First-principles data

At the r²SCAN ΔSCF level, a Ga atom (with a share of the trapped electrons; neighbours O at 1.94, 1.97 and 1.98 Å; nearest metal Zn at 2.55 Å; 1.5 Å from the defect) at an O vacancy (charge 0; the missing O was bonded to 1 Ga and 2 Zn; nearest metals Ga at 1.5 Å, Zn at 1.7 Å, Zn at 2.8 Å, In at 3.1 Å and Ga at 3.6 Å) in underdense amorphous InGaZnO4 of density 4.75 g/cm³ (remark: not checked against measurements; a learned potential made the glass) shows a Ga 2p XPS binding energy shift vs. the mean over Ga atoms in the defect-free film of -0.12 eV.